Computed values

Calculations on a neutral vacant N site (Va_N) in Sc2NS (space group P63/mmc) (32-atom cell, μ_i = μ_i(pure element)) with r²SCAN yield an energy of formation of 4.9 eV. With r²SCAN+D4, we obtain for a neutral Rb-on-Cs antisite defect (Rb_Cs) in ordered Cs0.5Rb0.5MgBi (space group P4mm) (48-atom cell, μ_i = μ_i(pure element)) (remark: doubtful: it includes the strain energy of another functional's geometry) an energy of formation of 0.1 eV. Calculations on a neutral Ca-on-In antisite defect (Ca_In) in CaNi2In2 (space group I4/mmm) (25-atom cell, μ_i = μ_i(pure element)) with GGA-PBEsol yield an energy of formation of 0.5 eV. With optB88-vdW, we obtain for a neutral Pt-on-S antisite defect (Pt_S) (site 3 of 3) in ordered PtS0.75SeTe0.25 (space group Cm) (24-atom cell, μ_i = μ_i(pure element)) (remark: doubtful: it includes the strain energy of another functional's geometry) an energy of formation of 1.4 eV. With LDA, we obtain for a neutral As vacancy (site 1 of 3) in In7As5Sb2 (space group Immm) (28-atom cell, from the pure elements) (remark: doubtful: it includes the strain energy of another functional's geometry) an energy of formation of 0.2 eV. With r²SCAN, we obtain for a neutral vacant Sb site (Va_Sb) in LaYSbTe (space group R3m) (28-atom cell, μ_i = μ_i(pure element)) an energy of formation of 4.0 eV. Calculations on a neutral vacant Se site (Va_Se) (site 1 of 4) in ordered Cd0.75Zn0.25Se (space group Pm) (32-atom cell, μ_i = μ_i(pure element)) with GGA-PBEsol yield an energy of formation of 2.5 eV. With HSE06, we obtain for a neutral Ba-on-Ca antisite defect (Ba_Ca) (next to 4 Ba, 6 Ca and 2 Sr) in Ba3Sr3Ca8 (space group P-1) (28-atom cell, μ_i = μ_i(pure element)) (remark: doubtful: it includes the strain energy of another functional's geometry) an energy of formation of 0.1 eV. Calculations on neutral interstitial N (N_i) in TiNbMo2Al12 (space group I4/mmm) (32-atom cell, μ_i = μ_i(pure element)) with r²SCAN yield an energy of formation of 0.1 eV. Calculations on neutral interstitial Cu (Cu_i) in In7P3As4 (space group Imm2) (28-atom cell, μ_i = μ_i(pure element)) with GGA-PBEsol (remark: doubtful) yield an energy of formation of 1.4 eV. Calculations on a neutral vacant Ag site (Va_Ag) in AgCu4Sn (space group F-43m) (24-atom cell, μ_i = μ_i(pure element)) with GGA-PBEsol yield an energy of formation of 0.9 eV. Calculations on a neutral vacant Nb site (Va_Nb) in Nb3Pd (space group Pm-3n) (Nb-rich environment, 32 atoms per supercell) with PET-OMAD-S (machine-learned potential) yield an energy of formation of 2.5 eV. With GGA-PBEsol, we obtain for the neutral O self-interstitial (O_i) in BaRuPtO6 (space group P312) (27-atom cell, μ_i = μ_i(pure element)) an energy of formation of 0.6 eV. With LDA, we obtain for a neutral vacant Se site (Va_Se) (site 2 of 4) in ordered Cd0.875Hg0.125S0.5Se0.5 (space group P1) (32-atom cell, μ_i = μ_i(pure element)) an energy of formation of 2.6 eV. With PET-OMAD-S (machine-learned potential), we obtain for a neutral Pt-on-Si antisite (3-fold site) in YPtSi2 (space group P21/m) (32-atom cell, from the pure elements) an energy of formation of -0.6 eV. With GGA-PBEsol, we obtain for a neutral vacant Al site (Va_Al) (next to 2 As and 2 Sb) in ordered In0.25Al0.75As0.5Sb0.5 (space group P-4m2) (32-atom cell, μ_i = μ_i(pure element)) an energy of formation of 2.8 eV. Calculations on a neutral F interstitial in CdZnGeO4 (space group Cm) (28-atom cell, from the pure elements) with LDA (remark: doubtful: it includes the strain energy of another functional's geometry) yield an energy of formation of -1.0 eV. With r²SCAN, we obtain for a neutral Sr vacancy (14-fold site) in Sr3CaZn2 (space group P4/mmm) (24-atom cell, from the pure elements) an energy of formation of 2.1 eV. With HSE06, we obtain for a neutral Al-on-Hf antisite in HfCoAl5 (space group P4/mmm) (28-atom cell, from the pure elements) (remark: doubtful: it includes the strain energy of another functional's geometry) an energy of formation of 2.5 eV. Calculations on a neutral vacant Y site (Va_Y) (3-fold site) in Y8Ge5S (space group I-4) (28-atom cell, μ_i = μ_i(pure element)) with mBEEF (remark: doubtful: it includes the strain energy of another functional's geometry) yield an energy of formation of 1.5 eV. Calculations on a neutral Mg-on-Sc antisite defect (Mg_Sc) in MgSc2Hf (space group P4/mmm) (48-atom cell, μ_i = μ_i(pure element)) with GGA-PBEsol yield an energy of formation of 0.1 eV. With vdW-DF2, we obtain for a neutral vacant Sr site (Va_Sr) (10-fold site) in Sr2B2S5 (space group P1) (36-atom cell, μ_i = μ_i(pure element)) (remark: doubtful: it includes the strain energy of another functional's geometry) an energy of formation of 7.4 eV. With mBEEF, we obtain for a neutral In-on-Se antisite defect (In_Se) (site 5 of 6) in ordered In0.625Ga0.375Te0.25Se0.75 (space group P3m1) (48-atom cell, μ_i = μ_i(pure element)) (remark: doubtful: it includes the strain energy of another functional's geometry) an energy of formation of 2.4 eV. With PET-OMAD-S (machine-learned potential), we obtain for a neutral Pt vacancy (site 1 of 3) in Ca2Pt4Zn3Ga (space group P-4m2) (30-atom cell, from the pure elements) an energy of formation of 1.6 eV.